Calculated properties

Crystal, Space group, Case, Theory, Separation of the aluminum–arsenic neighbours most extended by the load when sheared to 17.5% strain [Å], Separation of the aluminum–arsenic neighbours most extended by the load when sheared to 21% strain [Å], Separation of the aluminum–arsenic neighbours most extended by the load when sheared to 24.5% strain [Å], Separation of the aluminum–arsenic neighbours most extended by the load when sheared to 28% strain [Å], Separation of the aluminum–arsenic neighbours most extended by the load when sheared to 28.9% strain [Å], Separation of the aluminum–arsenic neighbours most extended by the load when sheared to 29.8% strain [Å]
aluminium arsenide, "F-43m, #216", "(110)[001] shear loading, all other σ_ij = 0", r²SCAN, 2.576, 2.612, 2.654, 2.701, 2.706, 2.711